First-principles data

NaLiS [F-43m] was studied in HSE, where its formation energy equals -1.22 eV/atom. Within GGA-PBEsol, intermetallic NbCuNi₆ [Cmmm] is found to have a formation energy of -0.10 eV/atom. tin tantalum niobium oxide (SnTaNbO₆) [Cm] was studied in GGA-PBEsol, where its formation energy equals -2.44 eV/atom. ZrHf₄S₆Se₄ [P3m1] was studied in r2SCAN+D3(BJ)-ATM, where its formation energy equals -1.75 eV/atom. beryllium copper tin telluride (BeCu₂SnTe₄) [I4̄] was studied in optB86b-vdW, where its formation energy equals -0.16 eV/atom. intermetallic LaPdGa [C2/m] was studied in GGA-PBEsol, where its formation energy equals -0.80 eV/atom. Within r2SCAN+SOC, Heusler AlRu₂Ti is found to have a formation energy of -0.84 eV/atom. Y₂Se₂Te [Immm] was studied in PET-OMAD-S+D3(BJ) (machine-learned potential), where its formation energy equals -1.70 eV/atom. Within PET-OMAD-S (machine-learned potential), Al₅GaN₅P [R3] is found to have a formation energy of -1.04 eV/atom. intermetallic AuCu₄In [F4̄3m] was studied in r²SCAN, where its formation energy equals -0.03 eV/atom. tantalum lead phosphide (TaPbP) [P4/nmm] was studied in WC, where its formation energy equals 0.33 eV/atom. Mg4La [I4/m] was studied in PET-MAD-S 1.6 (machine-learned potential), where its formation energy equals -0.08 eV/atom. intermetallic Pd₃Cd₂ [I4/mmm] was studied in SCAN+rVV10, where its formation energy equals -0.36 eV/atom. ruthenium silicide (Ru₃Si₂) [P3̄m1] was studied in PET-OMAD-S (machine-learned potential), where its formation energy equals -0.36 eV/atom. Within GGA-PBEsol, platinum boride (Pt₂B) [Pnnm] is found to have a formation energy of -0.25 eV/atom. Li3VO4 [P-43m] was studied in vdW-DF, where its formation energy equals -2.68 eV/atom. Sr2HfAlO6 [Fm-3m] was studied in GGA-PBEsol, where its formation energy equals -3.12 eV/atom. intermetallic Mg₃Ir₂RhSn₃ [P6̄2m] was studied in HSE, where its formation energy equals -0.49 eV/atom. Within HSE, calcium titanium gold germanide (CaTiAu₂Ge) [I4̄m2] is found to have a formation energy of -0.47 eV/atom. Within r²SCAN, intermetallic Rh₄IrPtCu₆ [Cm] is found to have a formation energy of 0.06 eV/atom. VZrS3Te [P3m1] was studied in r2SCAN+D3(BJ), where its formation energy equals -1.32 eV/atom. Hg3Ga3Te2SeI3 [P31m] was studied in DFT-LDA, where its formation energy equals -0.45 eV/atom. ordered Sc₀.₅In₀.₅N [P2/m] was studied in PET-OMat-S (machine-learned potential), where its formation energy equals -0.82 eV/atom. niobium iridium phosphide (NbIrP) [P6̄2m] was studied in GGA-PBEsol, where its formation energy equals -0.84 eV/atom.